WC run on Ga₃Ge [Fm-3m] finished: calculated band gap = 0.00 eV
HSE06 run on Ga₂Al₂N₃P [P3m1], +0.8% uniaxial strain along [1-100] finished: calculated band gap = 0.00 eV
HSE06 run on Zn4S2SeTe [I-42m] finished: calculated band gap = 2.30 eV
rev-vdW-DF2 run on AgCu2SiS4 [I-42m] finished: calculated band gap = 0.00 eV
GFN1-xTB (tight binding) run on PbSi7C8 [P-4m2] finished: calculated band gap = 1.85 eV
MGGAC run on LiPbTeF [P4/nmm], at 6 GPa finished: calculated band gap = 1.59 eV
PBEsol run on Be₃ZnSe₄ [P-43m], at 12 GPa finished: calculated band gap = 2.30 eV
revTPSS run on Rh₂Cu₃Al₃ [P-62m] finished: calculated band gap = 0.00 eV
HSE06 run on NaAgF₆ [R-3], +2% uniaxial strain along [1-100], other dimensions held finished: calculated band gap = 3.62 eV
r²SCAN run on CuAsSe [P-3m1] finished: calculated band gap = 0.00 eV
GW (G0W0@r²SCAN) run on PCl2Br [P1] finished: calculated band gap = 4.44 eV
TM run on KLiCdSe₂ [P3m1], on the lattice of KLiCdS2 finished: calculated band gap = 1.68 eV
LDA run on B₄PAsSb₂ [R3m] finished: calculated band gap = 0.52 eV
AM05 run on Rb₂LiRhBr₆ [P-3m1], +1% uniaxial strain along [11-20] finished: calculated band gap = 1.32 eV
HISS run on LaYRu₂Ge₂Si₄ [Amm2] finished: calculated band gap = 0.00 eV
MGGAC run on MgGa2GeN4 [I-42m] finished: calculated band gap = 2.96 eV